DFT results

When manganese diffusion via vacancies in Nb2N [P-31m] (on Nb's site, paired with a vacancy of Nb) is calculated with PBEsol on r2SCAN geometries (remark: not checked against measurements; activation energies built on it missed their lab check), the migration energy in the (001) plane is 2.65 eV, the upper bound on the 3D migration barrier is 3.26 eV and the highest transition-state energy among the impurity hops, referenced to the ground-state impurity–vacancy complex is 2.28 eV.
We ran r2SCAN with HSE06 band edges on a substitutional platinum impurity at the zinc site (Pt_{Zn}) in cubic ZnS (in the growth that favours it most, with chemical potentials relative to the elements of -0.2 eV for Pt and -1.07 eV for Zn) (remark: not checked against measurements) and found that its formation energy at the VBM for charge state +1 is 1.40 eV, its formation energy at the VBM for charge state 0 is 2.32 eV, its formation energy at the VBM for charge state -1 is 4.31 eV, its formation energy at the VBM for charge state -2 is 7.11 eV and its E_form (EF at midgap) is 2.32 eV.
When the band of the torsion of CH3 bonded to C (mixed with the skeletal bend at N bonded to two C and Hf; 2 modes per cell) at the reacting site after the step Si-H* + Hf(NEt2)4 → Si-Hf(NEt2)3* + HNEt2 on H-terminated Si(100)-(2×1) (one H per dimer atom) (1.2 nm² cell) is calculated with rev-vdW-DF2 (remark: the product may have lower forms; less sure, as it couples to atoms that were held), the intensity-weighted harmonic frequency ΣI_iω_i/ΣI_i is 304 cm^-1.
When one Re atom on unsupported monolayer h-BN with a hole formed by removing one N and its three neighbours, its 6 rim atoms each bonded to one H is calculated with rev-vdW-DF2 on r2SCAN+rVV10 geometries (remark: the same calculation in r2SCAN+rVV10 missed its lab check; a lower state that displaces an atom of the sheet isn't counted), the adsorption energy at the most stable site, relative to the isolated atom (positive = bound) is 0.26 eV and the energy relative to an adatom on the pristine sheet at its deepest site is -0.07 eV.
We ran r2SCAN+rVV10 on a free-standing (201) film of 8 cation layers cut from antipolar orthorhombic (Pbca) Hf0.5Zr0.5O2 (indexed on a 10.0 × 5.2 × 5.1 Å cell, Hf and Zr in alternate planes, with 3 H2O taken up on each face per 75 Å² cell) (remark: not checked against measurements; sensitive to the arrangement of H; the k-mesh can miss a band edge) and found that its depth of the bulk conduction band minimum below the higher of the two surface vacuum levels is 2.82 eV and its χ (bulk CBM, lower-E_vac side) is 2.47 eV.
We ran r2SCAN + one-dimensional multiphonon theory with HSE06 coupling on Nb on Hf's site next to Si on Hf's site in monoclinic HfO2 [P21/c] (net spin 0 μB at charge +1 and 1 μB at charge 0) (remark: from an extrapolated curve; other routes probably dominate; near or past the s-wave limit, so it only shows fast capture; such values missed their lab check badly, and real capture can be far faster) and found that its direct multiphonon electron capture cross-section at 300 K, charge state +1 is 3.5e-14 cm².
We ran r2SCAN+rVV10 on polar orthorhombic (Pca21) ZrO2 with Y on 12.5% of the cation sites, Ge on 6.25% of the cation sites and compensating vacancies on 3.12% of the O sites (stress-free, one quasi-random Zr26Y4Ge2O62 cell) (remark: the polar phase is strongly distorted) and found that its average anion off-centering along the polar direction, relative to the fluorite sites is 0.226 angstrom.
When the gas-phase reaction Ta(CH3O)4(OH) + H2O → Ta(CH3O)3(OH)2 + CH3OH is calculated with ωB97X-D3(BJ), the activation entropy at 298 K and 1 bar relative to the separated reactants on the singlet surface is -161.5 J/(mol K) and the ZPE contribution to ΔH‡ relative to the separated reactants on the singlet surface is -0.3 kJ/mol.